Crystal, Space group, Case, Method, Remark, Result
Ga5AlP5Sb, Pmm2, "neutral Ga-on-P antisite (site 2 of 5), 24-atom cell", HSE03, doubtful, calculated largest spacing between adjacent energy levels near the Fermi level 0.996 eV; total spin moment m_s of the cell 0.000 μ_B
CoNbTi2, P4/mmm, -, DFT-PBEsol, -, bulk elastic modulus 165 GPa
V3PO7, R3m, "(11-20) surface, slab thickness = 4.0 Å", DFT-r2SCAN, -, total magnetic moment per atom 0.55 Bohr magnetons per atom
Tl5ScS4, C2/m, "two-dimensional (2D) nanosheet, 1L", r2SCAN+rVV10, -, avg. NN distance r_NN 2.755 Å; out-of-plane distance between the outermost atoms 6.368 Å; length of lattice vector a 3.877 Å; b 8.293 Å
La2AgZn3Ga4, P-4m2, "neutral Zn vacancy (4-fold site), 30-atom cell, from the pure elements", DFT-HSE06, doubtful: it includes the strain energy of another functional's geometry, formation enthalpy 1.84 eV
Cu4Au2Pt3, C2/m, "(100) surface, slab thickness = 12.0 Å", DFT-HSE06, doubtful: it includes the strain energy of another functional's geometry, E_surf 1.59 J/m2
scrutinyite (plumbic oxide), -, "Ge_Pb center, 1 out of 8", DFT (LDA), doubtful: it includes the strain energy of another functional's geometry, energy of substitution -1.95 eV
TlYSSe, P6_3mc, "(11-20) surface, slab thickness = 4.0 Å", DFT-HSE06, -, calculated minimum direct band gap 3.371 eV
Hg2Cd2STe3, Cm, -, r2SCAN+D3(BJ), doubtful: it includes the strain energy of another functional's geometry, enthalpy of formation -0.36 eV/atom
BiSn5Cu5Au, P1, "neutral Cu_Sn center (site 2 of 5), periodic cell with 24 atoms", HSE03, -, DOS within ~0.4 eV of E_F 0.317 states/eV per atom
D019 MoCo3, P63/mmc, "V substituting for Co, 1 in 18", DFT-r2SCAN, -, DOS within ~0.4 eV of E_F 0.728 states/eV per atom; spin polarisation of the electronic states near the Fermi level 0.28 %; total spin moment m_s of the cell 11.51 μ_B; largest atomic spin magnetic moment 1.065 μ_B
CrBaS2, P4/nmm, "(100) surface, slab thickness = 4.5 Å", DFT-r2SCAN, doubtful: it includes the strain energy of another functional's geometry, E_surf 0.58 J/m2